Computed values

Calculations on Hf2Ag (Cmmm) with LDA (remark: doubtful: it includes the strain energy of another functional's geometry) yield a relative energy vs. I4/mmm ordering of 197.9 meV atom⁻¹.
Calculations on Br4Cd2F2Zn (P4/mmm) with LDA yield a relative energy vs. I4/mmm ordering of -40.99 meV atom⁻¹.
Calculations on AlN4Sc2Y (I-4m2) with r2SCAN yield a relative energy vs. I4/mmm ordering of 40.97 meV atom⁻¹.
With r2SCAN, we obtain for N3NbTi2 (Cmmm) (remark: doubtful: it includes the strain energy of another functional's geometry) a relative energy vs. I4/mmm ordering of -5.077 meV atom⁻¹.
Calculations on PtNi2 (Cmcm) with MEAM (force field) yield a relative energy vs. I4/mmm ordering of -70.25 meV atom⁻¹.
Calculations on Co2NiSi6 (Cmcm) with r2SCAN (remark: doubtful: it includes the strain energy of another functional's geometry) yield a relative energy vs. I4/mmm ordering of -3.491 meV atom⁻¹.
Calculations on Al2Mg (Cmmm) with r2SCAN+D3(BJ) (remark: doubtful: it includes the strain energy of another functional's geometry) yield a relative energy vs. I4/mmm ordering of -9.245 meV atom⁻¹.
With PBE, we obtain for ordered Sc0.75Al0.25N (Pmmm) (remark: doubtful: it includes the strain energy of another functional's geometry) a relative energy vs. I4/mmm ordering of -16.95 meV atom⁻¹.